gaseous TeH(hmds)⁺, doublet, cation of: (bis(trimethylsilyl)amido)hydridotellurium | ωB97X-D3(BJ) | centre-to-ligand Te–H distance 1.657 angstrom | r(Te-N) 1.926 angstrom | θ(H–Te–N) 96 degrees